Computed values

crystal; symmetry; method; volume per atom [Å³/atom]
YNi2P2; I4/mmm; DFT (PBEsol); 14